DFT results

Calculations on S on O's site in alpha-quartz SiO2 (space group P3221) (charge 0, C1 symmetry) with PBEsol at r²SCAN's lattice yield a mean separation of the defect's sulfur atom from 2 neighbouring silicon atoms of 2.082 Å.